Simulation summary

SnZnCuAgTe4 (I-4), Ga replacing Zn (Ga(Zn)), 1 of 5 replaced by GGA-PBEsol (remark: doubtful) => energy of substitution 0.26 eV
HfTe5 (Cmcm), Sn replacing Hf (Sn(Hf)), 1 of 6 replaced by SCAN+rVV10 (remark: doubtful) => energy of substitution 3.75 eV
AlInScN3 (P3m1), Zn replacing In (Zn(In)) (site 1 of 2), 1 of 6 replaced by r²SCAN => energy of substitution 1.18 eV
cubic perovskite NbBaO3, Rb replacing Ba (Rb(Ba)), 1 of 8 replaced by optB88-vdW (remark: doubtful: it includes the strain energy of another functional's geometry) => energy of substitution 1.32 eV
Sc2RuZn4 (P4/nmm), Ga substituting for Zn, 1 in 16 by BEEF-vdW (remark: doubtful: it includes the strain energy of another functional's geometry) => energy of substitution -0.35 eV
AlCo2Mn (Fm-3m), Ru replacing Co (Ru(Co)), 1 of 16 replaced by N12 (remark: doubtful: it includes the strain energy of another functional's geometry) => energy of substitution 0.39 eV
stannite-type HgCu2GeS4, As replacing Hg (As(Hg)), 1 of 4 replaced by r2SCAN+rVV10 => energy of substitution 1.86 eV
ilmenite-type SnZnO3, Hf replacing Zn (Hf(Zn)), 1 of 8 replaced by GGA-PBEsol (remark: doubtful: two programs disagree under PBEsol) => energy of substitution -3.76 eV